According to r2SCAN+rVV10, K2GeSeS2 [C2/m, no. 12] has a computed minimum direct band gap of 2.34 eV. According to r2SCAN+U, KAgNpBr6 (potassium silver neptunium bromide) [P-31c, no. 163] has a computed minimum direct band gap of 1.33 eV and a computed electronic band gap Eg with SOC included of 1.31 eV.